Computed values

* wurtzite AlN, -0.5% biaxial strain in the (0001) plane: LDA calculated widest band gap in the vicinity of the Fermi level 4.346 eV, calculated HOMO-LUMO energy gap ΔE_HL 4.346 eV [experiment: unstrained AlN (2H, P63mc): band gap 6.2 eV (direct)]
* AlYO3 (P3m1, no. 156), nitrogen substituting for oxygen (N(O)) (next to 1 Al), 4.76% N doping: PBE calculated widest band gap in the vicinity of the Fermi level 1.844 eV, calculated HOMO-LUMO energy gap ΔE_HL 0.000 eV